{"compound": "NaAlSe2", "space_group": "I-42d, no. 122", "method": "r²SCAN", "hydrogenic acceptor level depth EA − EV [meV]": 243.66, "orbit radius of an acceptor-bound hole in the hydrogenic model [Å]": 4.1, "donor level depth EC − ED (hydrogenic model) [meV]": 69.51, "aB* of a hydrogen-like donor [Å]": 14.0, "ε_static (point-charge screening)": 7.5}